DFT results

## borosilicate glass (BSG) with 4 B atoms per 15 Si atoms (Si30B8O72 cell), reaction Si-O + HF → Si-F + H-O of one molecule with one Si-O bond, at one 1.63 Å bond picked as typical, with the attacked Si bonded to 4 O, and the leaving O to 2 Si at an angle of 124° to the bond, before the molecule comes
r²SCAN+rVV10 results
remark: the glass is a bond-switching model
net Bader charge of the silicon atom under attack: 3.25 e
partial charge (Bader) on the leaving O: -1.63 e

## a-HfO2 with an OH site density of 6.7 sites/nm², reaction O-H* + WCl5 → O-WCl4* + HCl, 1.19 nm² cell
r²SCAN+rVV10 results
remark: one patch of a glass that a learned potential made; other bonds change too; the saddle may be that of another motion
transition-state Bader charge of the reacting W atom: 2.39 e
transition-state Bader charge of the reacting Cl atom: -0.34 e

## alpha-quartz silicon(IV) oxide [P3_221, #154], missing Si atom (V(Si)), net spin 0 μB at charge 0 and 1 μB at charge -1, in a metastable form at charge -1
DFT-HSE06 results
remark: a lower electronic state was found; one charge is never the lowest (negative U); one vibration describes it poorly; from an extrapolated curve; such barriers missed their lab check, and real ones can be far lower
classical electron-capture energy barrier from the crossing of the configuration-coordinate curves, initial charge 0: 0.08 eV
Marcus electron-capture barrier, q = 0: 0.02 eV
hole capture barrier from Marcus theory (initial charge state -1): 0.01 eV

## bare Ru(0001), reaction SiMe2(C2H4CF3)(NMe2) → SiMe2(C2H4CF3)* + NMe2* (SiMe2(C2H4CF3)(NMe2) = (dimethylamino)dimethyl(3,3,3-trifluoropropyl)silane), 1.01 nm² cell, gas at 10 Pa
transition-state theory on rev-vdW-DF2//r²SCAN+rVV10 results
remark: this method missed its lab check on sticking probabilities; crowded by its periodic images; the product can fall back, so it assumes a further step that takes 1 s; with estimated vibrations
log10 of the site-normalized net reaction rate in s⁻¹ at 150 °C, with competing channels neglected: -0.9
log10 of the site-normalized net reaction rate in s⁻¹ at 250 °C, with competing channels neglected: -1.4
log10 of the site-normalized net reaction rate in s⁻¹ at 350 °C, with competing channels neglected: -1.9
log10 of the site-normalized net reaction rate in s⁻¹ at 450 °C, with competing channels neglected: -3.5